HSE06 hybrid DFT gives a 2D form of SnPtS4 a calculated band gap of 2.17 eV.